First-principles data

| crystal | space group | system | method | Seebeck coefficient with 10¹⁹ electrons per cm³ at 300 K by AMSET [μV/K] | peak power factor with electrons at 300 K by AMSET [μW/(cm K²)] | peak power factor with electrons at 300 K by AMSET along the best axis [μW/(cm K²)] | ratio of the best axis's peak power factor with electrons at 300 K by AMSET to the worst axis's at that doping | peak figure of merit with electrons at 300 K for an assumed lattice |
|---|---|---|---|---|---|---|---|---|
| Cu4TiSe4 | No. 160 | temperature: 300, bands: hse06, carriers: electrons, doping: 19 | AMSET without the carriers' screening of phonons (r²SCAN's bands fitted to HSE06's, with spin-orbit coupling) | -170 | 9.2 | 11.8 | 1.5 | 0.23 |